First-principles data

| Crystal | Symmetry | System | Functional | Remark | Result |
|---|---|---|---|---|---|
| AgCuI2 | I-42d | (114) surface | r²SCAN+rVV10 | perhaps lowered by a distortion | γ_surf 0.2 J m⁻² |
| Al1 Cs2 F6 Na1 | Fm-3m | - | DFT-r2SCAN | - | modulus of rigidity 18.4 GPa; elastic modulus (E) 48.3 GPa |